Calculated properties

We ran DFT (r2SCAN) on B2 Nb2 W1 in P4/mbm and found that its E$_f$ is -0.69 eV atom⁻¹.
We ran DFT (r2SCAN) on Ni4 Y3 Zn4 in Immm and found that its E$_f$ is -0.38 eV atom⁻¹.
When Ba6Te5Se in C2/m is calculated with r2SCAN+rVV10, the E$_f$ is -2.15 eV atom⁻¹.
We ran r2SCAN+rVV10 on Cl6 In1 Na1 Tl2 in I4/m and found that its E$_f$ is -1.53 eV atom⁻¹.
We ran DFT (r2SCAN) on Mg1 Pt6 Ti1 in P4/mmm and found that its E$_f$ is -0.82 eV atom⁻¹.
When Au1 Sn3 Y3 in C2/m is calculated with DFT (r2SCAN), the E$_f$ is -0.83 eV atom⁻¹.
When Zn2AsBr in I-42d is calculated with r2SCAN+rVV10, the E$_f$ is -0.49 eV atom⁻¹.
We ran DFT (r2SCAN) on CaTi2TeO8 in C2/m and found that its E$_f$ is -2.57 eV atom⁻¹.
We ran DFT (r2SCAN) on Ag7 Ca2 Zn1 in P$\bar{4}$m2 and found that its E$_f$ is -0.12 eV atom⁻¹.
When NiMnPdS4 in Imma is calculated with DFT (r2SCAN), the E$_f$ is -0.56 eV atom⁻¹.
When In1 Se6 Sn3 in P2$_1$/m is calculated with r2SCAN+rVV10, the E$_f$ is -0.41 eV atom⁻¹.
We ran DFT (r2SCAN) on Ni1 P3 Si3 in P2$_1$ and found that its E$_f$ is -0.22 eV atom⁻¹.
When K3Nd2HoO6 in C2/m is calculated with DFT (r2SCAN), the E$_f$ is -2.90 eV atom⁻¹.
When Ga1 Mg1 Sn1 in I4mm is calculated with DFT (r2SCAN), the E$_f$ is 0.04 eV atom⁻¹.
When Cs3 O14 V5 in P31m is calculated with DFT (r2SCAN), the E$_f$ is -2.56 eV atom⁻¹.
We ran DFT (r2SCAN) on B15 Bi2 K7 O30 Sr1 in R32 and found that its E$_f$ is -2.48 eV atom⁻¹.